Computed values

According to rev-vdW-DF2, subsurface interstitial N beneath the Mo/Si-terminated tetragonal MoSi2(110) surface (least strongly bound atom of the N adlayer (5.6 nm⁻², 3 per cell), lowest-energy site at a depth of 2.15 to 4.3 Å, other adatoms remaining on the surface) has a N vib. freq. (fixed host, min. of 3 modes) of 448 cm^-1, a vibrational wavenumber of N in the frozen host (intermediate mode of three) of 572 cm^-1 and a highest of three vibrational eigenfrequencies with only the N atom free to move of 720 cm^-1.

According to rev-vdW-DF2, the N in-diffusion saddle point for the mixed Si–Ti termination of Ti5Si3(0001) (N overlayer of 4.2 nm⁻² (2/cell), least-bound adatom between its lowest-energy sites at depth ≤ 2.15 Å and at 2.15–4.3 Å, the rest remaining on the surface) has a wavenumber ν̃ of the lower of two localised N modes across the path in a static lattice of 546 cm^-1 and a ν_⊥(N) (higher of two modes perpendicular to the path, fixed host) of 609 cm^-1.